First-principles data

* Cu₃C in R3̄c, no. 167: PET-OMat-S (machine-learned potential) modulus of rigidity (Hill average) 21.52 GPa, VRH Young's modulus 58.86 GPa, C11 87.11 GPa, C12 52.75 GPa, C13 75.53 GPa, C33 128.7 GPa
* ZrTi2NiSi4 in Pm: DFT-LDA mean density of states in a window of roughly ±0.4 eV centred on EF 0.592 states/eV per atom
* TaMoC₂ in P6̄m2, no. 187, (1,1) superlattice: optB88-vdW calculated band-gap energy 0.0 eV
* IrCo₂Ni₂ in P4/n, no. 85, (2,2) superlattice: r²SCAN net magnetization 1.2 μB/atom